Simulation summary

Pb2Hg2SSe3 [P3m1, #156]
functional: DFT-r2SCAN
hole eff. mass (directional harmonic avg.): 0.300 m0

Cs2NaCoC6N6 [Fm-3m], +1.2% biaxial strain in the (001) plane
functional: DFT-HSE06
remark: doubtful
hole eff. mass (directional harmonic avg.): 4.776 m0

K5AgO2Se [P4/mmm, #123]
functional: mBJ
remark: doubtful
hole eff. mass (directional harmonic avg.): 3.266 m0

KIrS2 [R-3m, #166]
functional: optB88-vdW
hole eff. mass (directional harmonic avg.): 0.955 m0
Hill shear modulus: 44.07 GPa
Hill-averaged Young's modulus: 111.3 GPa
elastic stiffness coefficient c11: 172.9 GPa
elastic stiffness coefficient c12: 50.42 GPa

InAl5PAs5 [P3m1, #156]
functional: r2SCAN+D3(BJ)
hole eff. mass (directional harmonic avg.): 0.318 m0

ScCa2TaO6 [Fm-3m, #225]
functional: DFT-r2SCAN
remark: doubtful
hole eff. mass (directional harmonic avg.): 1.283 m0

GeI2 [P6_3mc, #186]
functional: DFT (LDA)
hole eff. mass (directional harmonic avg.): 1.369 m0

Mg2Al2CdS6 [C2/m]
functional: DFT-r2SCAN
hole eff. mass (directional harmonic avg.): 0.670 m0

Cs2LiAlH6 [Fm-3m, #225]
functional: TASK
hole eff. mass (directional harmonic avg.): 1.067 m0
median optical excitation energy: 9.703 eV

TlPbI2Br [Pmmm, #47], under 1.5 GPa
functional: DFT-PBEsol
hole eff. mass (directional harmonic avg.): 0.252 m0

RbAlS2 [Ama2, #40]
functional: DFT-r2SCAN
remark: doubtful
hole eff. mass (directional harmonic avg.): 2.478 m0

HfTi2SnS8 [P3m1, #156], under 1 GPa
functional: rVV10
remark: doubtful: the gap is so narrow that the bands may be inverted
hole eff. mass (directional harmonic avg.): 0.771 m0

Mg2SeS [P-4m2, #115]
functional: GLLB-SC
remark: doubtful
hole eff. mass (directional harmonic avg.): 0.752 m0

B7NP6 [I-4m2, #119], +3% biaxial strain in (001), no Poisson relaxation
functional: mBJ
hole eff. mass (directional harmonic avg.): 0.372 m0

Sr5N2Se2 [C2/m, #12]
functional: DFT-r2SCAN
hole eff. mass (directional harmonic avg.): 1.682 m0

Ta2O5 [P-1, #2], with the lattice vectors of V2O5
functional: HSE06+D3
remark: doubtful
hole eff. mass (directional harmonic avg.): 1.837 m0

ZrGeSiN4 [Imma, #74]
functional: DFT-PBEsol
remark: doubtful
hole eff. mass (directional harmonic avg.): 0.711 m0

C7H3ClN2O2 [P-1, #2], under 6 GPa
functional: HSE06+D3(BJ)
remark: doubtful
hole eff. mass (directional harmonic avg.): 2.957 m0

InGa4P4Sb [Cm]
functional: DFT-PBEsol
hole eff. mass (directional harmonic avg.): 0.145 m0

Ba2YNbO6 [Fm-3m]
functional: DFT-r2SCAN
remark: doubtful
hole eff. mass (directional harmonic avg.): 1.451 m0

Ga2AlPAs2 [Imm2]
functional: rSCAN
hole eff. mass (directional harmonic avg.): 0.204 m0

TlInB2O6 [R-3, #148]
functional: DFT (LDA)
hole eff. mass (directional harmonic avg.): 1.414 m0

Tl2Rb2TeSe [C2/c, #15], with the lattice vectors of Cs2Rb2TeSe
functional: DFT-r2SCAN
hole eff. mass (directional harmonic avg.): 1.063 m0

NbI5 [P-1, #2]
functional: r2SCAN+D3(BJ)
hole eff. mass (directional harmonic avg.): 0.911 m0